compound & symmetry & case & theory & remark & result \\
\hline
Hf3ZrIn3 & P63/m & (0001) surface, 7.5 Å film & HISS & - & calculated band gap Eg 0.00 eV \\
CuPtF6 & R-3 & vanadium dopant on a platinum site, 1 in every 4 substituted & WC & - & density of states within about 0.4 eV of the Fermi energy 0.343 states/eV per atom; spin polarisation near the Fermi level -79.89 %; total spin magnetic moment of the cell 3 Bohr magnetons; highest spin moment of any atom 0.591 Bohr magnetons \\
PbAt2 & Cmc21 & - & rVV10 & - & bulk elastic modulus 17 GPa \\
Sc4O5 & I4/m & V_O[0] (5-fold site), 36-atom host supercell & r2SCAN+D3(BJ)-ATM & - & density of states within about 0.4 eV of the Fermi energy 0.324 states/eV per atom \\
Sn3PtS4Se4 & P3m1 & Al_Sn (site 1 of 3), 1 in every 9 substituted & HSE06 & doubtful: it includes the strain energy of another functional's geometry & substitutional energy -0.47 eV \\
(110)-oriented MnPd3Al4 surface & P4/mmm & film 10.5 angstroms in thickness & HSE12 & doubtful & work function φ 4.76 eV \\
(110)-oriented CoPt4Pd surface & P4/mmm & film 7.7 angstroms in thickness & r2SCAN & - & work function φ 5.34 eV \\
Rb2LiIrH6 & P-3m1 & (11-20) surface, 11.8 Å film & HSEsol+SOC & - & calculated smallest valence-to-conduction band gap at the same k-point 3.139 eV \\